hexagonal CsKPt (P6_3/mmc) | r2SCAN+rVV10 | modulus of rigidity (G): 4 GPa | tensile modulus: 11 GPa
rhombohedral Mg2Ni5In3 (R-3m) | r2SCAN | density: 7.87 g/cc | formation energy with respect to competing phases: 28 meV per atom | cohesive energy: 3.56 eV per atom | total density of states (TDOS) at E_F: 0.55 per eV per atom